Calculated properties

Within r2SCAN+rVV10, the reaction HF(g) → F(surface) + 1/2 H2(g) on initially bare Al(111), after adsorbing 7.3 F per nm² (0.83 nm² cell) (remark: this method missed its lab check; a rebuilt layer, which a real surface needn't reach) is found to have a cumulative average reaction energy up to this coverage, starting from zero of -1.77 eV. Within RPBE//r2SCAN+rVV10, the reaction I(g) → I(surface) on I-covered Cu(110) at a coverage of 11.2 I atoms/nm², starting from the clean surface (0.72 nm² cell) (remark: r2SCAN+rVV10 missed its lab check; a rebuilt layer, which a real surface needn't reach) is found to have a cumulative average reaction energy up to this coverage, starting from zero of -1.75 eV. The reaction Br(g) → Br(surface) on initially bare Si(100), with buckled dimers (p(2×2)), after adsorbing 5.1 Br per nm² (1.18 nm² cell) was studied in HSE06//r2SCAN+rVV10 (remark: r2SCAN+rVV10 missed its lab check on metals), where its cumulative average reaction energy up to this coverage, starting from zero equals -3.41 eV. Within HSE06//r2SCAN+rVV10, the reaction O(surface) + F2(g) → 2 F(surface) + 1/2 O2(g) on fluorinated HfO2(-111) (monoclinic, rearranged, with F) following O → 2 F substitution at 2.3 sites/nm² (1.31 nm² cell) (remark: not checked against measurements; a rebuilt layer, which a real surface needn't reach) is found to have a cumulative average reaction energy up to this coverage, starting from zero of -4.48 eV.